Calculated properties

r²SCAN run on cubic Si (#227), stretched equally in all directions within (111), thickness unconstrained finished: volume strain ε_V at 12% in-plane biaxial strain = 21.1 %, volume strain ε_V at 14% in-plane biaxial strain = 24.8 %, volume strain ε_V at 16% in-plane biaxial strain = 28.6 %, volume strain ε_V at 18% in-plane biaxial strain = 32.5 %, volume strain ε_V at 20% in-plane biaxial strain = 36.5 %, volume strain ε_V at 22% in-plane biaxial strain = 40.4 %
ωB97M-V//PBE0-D3(BJ) run on gas-phase reaction AlF3(NMe3) → AlF3 + NMe3 (remark: this method missed its lab check) finished: bond dissociation enthalpy at 298 K = 191.1 kJ mol⁻¹, reaction free energy at 298 K and 1 bar = 142 kJ mol⁻¹, reaction free energy at 500 K and 1 bar = 108 kJ mol⁻¹, reaction free energy at 700 K and 1 bar = 75 kJ mol⁻¹